FePt3Al (C2/c) was studied in r2SCAN, where its d_NN(Fe–Pt) equals 2.57 Å and its d_NN(Pt–Al) equals 2.57 Å.
pyrite-type magnesium ditelluride was studied in r2SCAN+rVV10, where its E(VB) − E(VB−1) equals 0.00 eV.